Formula, Symmetry, Case, Theory, Remark, Energy of formation [eV]
Al12RhRu, "Amm2, No. 38", "neutral point defect Rh_{i}, 28-atom supercell, referenced to the pure elements", HSE06, doubtful: it includes the strain energy of another functional's geometry, -1.36
Ag2Cr3S8Ta, "P2/m, No. 10", "neutral point defect Va_{S} (next to 2 Ag and 3 Cr), 28-atom supercell, referenced to the pure elements", r²SCAN+rVV10, not the ground state; doubtful: it includes the strain energy of another functional's geometry, 2.64
AsBi3Sc8Te4, "R-3m, No. 166", "neutral point defect Bi_{Te} (site 1 of 2), 32-atom supercell, referenced to the pure elements", r²SCAN+SOC, doubtful: it includes the strain energy of another functional's geometry, 1.07
Ge2Pt2Y, "P4/nmm, No. 129", "neutral point defect Va_{Ge} (5-fold site), 30-atom supercell, referenced to the pure elements", r2SCAN, doubtful: it includes the strain energy of another functional's geometry, 2.05
CoH6LaSr, "F-43m, No. 216", "neutral point defect Va_{La}, 36-atom supercell, referenced to the pure elements", rev-vdW-DF2, doubtful: it includes the strain energy of another functional's geometry, 1.75
Al8CoTi3, "P2/m, No. 10", "neutral point defect Va_{Al} (site 4 of 5), 24-atom supercell, referenced to the pure elements", r2SCAN, -, 2.67
PdCo7Si2Ge2, Pm, "neutral B interstitial, 24-atom cell, from the pure elements", r²SCAN+rVV10, -, 1.30
Pd3S2Sb2, "I213, No. 199", "neutral point defect Pd_{Sb}, 28-atom supercell, referenced to the pure elements", r2SCAN, "doubtful: the cells may differ in a second way, such as a distortion that only some of them made, so their differences needn't come from the stated change", 0.59
Al2In6P7Sb, "R3m, No. 160", "neutral point defect Sb_{In} (site 4 of 6), 48-atom supercell, referenced to the pure elements", SCAN+rVV10, doubtful: it includes the strain energy of another functional's geometry, 1.44
Bi2O2Sr2Te3, "C2/m, No. 12", "neutral point defect Bi_{Sr}, 27-atom supercell, referenced to the pure elements", r²SCAN+SOC, doubtful: it includes the strain energy of another functional's geometry, 5.07
LuO2Rb, "P63/mmc, No. 194", "neutral point defect Va_{O}, 32-atom supercell, referenced to the pure elements", vdW-DF-C09, doubtful: it includes the strain energy of another functional's geometry, 7.29
As4La5Sb, "Immm, No. 71", "neutral point defect Va_{As} (site 2 of 2), 50-atom supercell, referenced to the pure elements", PBEsol, -, 2.99
As2Te5, "C2/m, No. 12", "neutral point defect Te_{i}, supercell size: 35 atoms, chemical potential limit: Te-rich", MS-B86bl, doubtful: it includes the strain energy of another functional's geometry, 1.13
Br4CaTl2, "P-1, No. 2", "neutral point defect Va_{Tl}, 35-atom supercell, referenced to the pure elements", vdW-DF3-opt2, doubtful: it includes the strain energy of another functional's geometry, 2.42
PtTa, "Pmma, No. 51", "neutral point defect Va_{Pt} (site 1 of 2), supercell size: 24 atoms, chemical potential limit: Ta-rich", r2SCAN, -, 2.18
CsI4In2K, "P2/m, No. 10", "neutral point defect Va_{In} (site 1 of 2), 32-atom supercell, referenced to the pure elements", r2SCAN, -, 1.00
Y4Rh3Au, P4/mmm, "neutral Y vacancy (8-fold site), 32-atom cell, from the pure elements", HSE06, doubtful: it includes the strain energy of another functional's geometry, 3.61
Ge4PdRh3Sr2, "P-4m2, No. 115", "neutral point defect Va_{Ge} (site 1 of 3), 30-atom supercell, referenced to the pure elements", r2SCAN, -, 1.54
AlNbCN, P3m1, "neutral N-on-Al antisite (next to 4 C), 36-atom cell, from the pure elements", r2SCAN, -, 5.73
S2Se2SnTa, "P-3m1, No. 164", "neutral point defect Sn_{Ta}, 24-atom supercell, referenced to the pure elements", optB88-vdW, doubtful: it includes the strain energy of another functional's geometry, 2.21
Ba2ZrPdO6, Fm-3m, "neutral Zr vacancy, 40-atom cell, from the pure elements", revTPSS, doubtful: it includes the strain energy of another functional's geometry, 13.92
Al2As4Ga5Sb3, "P1, No. 1", "neutral point defect Va_{As} (site 2 of 4), 42-atom supercell, referenced to the pure elements", LDA, doubtful: it includes the strain energy of another functional's geometry, 3.22
GeMg2Sc, "P4/mmm, No. 123", "neutral point defect Mg_{Ge}, 32-atom supercell, referenced to the pure elements", HSE06, doubtful: it includes the strain energy of another functional's geometry, 1.69
Pt2Sc3Sn3, "P31m, No. 157", "neutral point defect Sc_{Sn}, 24-atom supercell, referenced to the pure elements", r²SCAN+SOC, doubtful: it includes the strain energy of another functional's geometry, -0.36
Ba9In4, "P-1, No. 2", "neutral point defect Va_{In}, supercell size: 26 atoms, chemical potential limit: In-rich", PET-OMat-S (machine-learned potential), -, 1.18
PSc6Se2Te3, "C2/m, No. 12", "neutral point defect Te_{Se}, 36-atom supercell, referenced to the pure elements", MACE-MPA-0 (machine-learned potential), -, 1.11
Ca2CoNPt, "P4/mmm, No. 123", "neutral point defect Va_{Co}, 30-atom supercell, referenced to the pure elements", PBEsol, doubtful, 1.78
CdSeTe2Zn2, "I-4m2, No. 119", "neutral point defect Va_{Zn}, 30-atom supercell, referenced to the pure elements", WC, doubtful: it includes the strain energy of another functional's geometry, 2.34
Pb3Se4Sn, "Pmn21, No. 31", "neutral point defect Va_{Se} (site 3 of 3), 32-atom supercell, referenced to the pure elements", r2SCAN, -, 2.38
Ti4Zn, "I4/mmm, No. 139", "neutral point defect Va_{Ti} (next to 12 Ti), supercell size: 25 atoms, chemical potential limit: Ti-rich", HSE06, doubtful: it includes the strain energy of another functional's geometry, 2.41
Cd3MgSeTe3, "R3m, No. 160", "neutral point defect Va_{Te} (site 2 of 3), 32-atom supercell, referenced to the pure elements", HSE06, doubtful: it includes the strain energy of another functional's geometry, 2.82
Al5AsGa3N7, "Cm, No. 8", "neutral point defect Va_{N} (site 1 of 7), 32-atom supercell, referenced to the pure elements", BLYP, doubtful: it includes the strain energy of another functional's geometry, 5.02